According to r2SCAN+rVV10, SbICl4 (space group #1) has a volume of 34.1 Å³/atom.
According to r2SCAN+rVV10, Y6Sb2AsTe3 (space group #12) has a volume of 28.5 Å³/atom.
At the r²SCAN level, BaIr2GeB (space group #107) shows a volume of 19.6 Å³/atom.
According to r²SCAN, TaFe4 (space group #87) has a volume of 12.8 Å³/atom.